First-principles data

1. reaction Rh(acac)(cod)* → Rh(cod)* + acac* on Rh(211) precovered with 11.2 H per nm², 1.78 nm² cell, acac: acetylacetonate, cod: 1,5-cyclooctadiene: r2SCAN+rVV10//rev-vdW-DF2 (remark: the same calculation in rev-vdW-DF2 missed its lab check on clean surfaces' barriers; the clean surface was searched harder than the layer; only an estimate, as no saddle converged; the slab's lower magnetic state isn't used) change in apparent activation energy relative to the clean surface, both measured from the gas phase 1.40 eV
2. amorphous InGaZnO4, O atom (neighbours Ga at 1.86 Å (which has 5 O), Ga at 1.89 Å (5 O), In at 2.16 Å (5 O)), defect-free, quenched sample 6, 1 eV broadening, energy scale calibrated to ZnO's measured peak: r2SCAN with a full core hole (remark: such values missed their lab check; a learned potential made the glass) O K-edge absorption onset at a cross section of 0.25 Mb 532.03 eV, O K-edge absorption centroid position in the 528–548 eV window 538.92 eV, energy position of peak 1 of 3 in the O K-edge X-ray absorption near-edge structure 533.4 eV, energy of the 2nd of 3 maxima in the oxygen K-edge X-ray absorption spectrum 539.0 eV, oxygen K-edge NEXAFS peak position (3rd peak out of 3) 540.9 eV